Calculated properties

r²SCAN+rVV10 predicts that the reaction AsH3(g) → AsH2* + H* (dissociative adsorption; AsH2 goes to the Ga atom and H to the As atom) at two bonded surface atoms (bare Ga and bare As) on clean GaAs(110), strained by −1.5% in its plane (1.31 nm² cell) has a d(As-Ga) of the new bond, product of 2.43 angstrom and a d(H-As) of the new bond, product of 1.55 angstrom.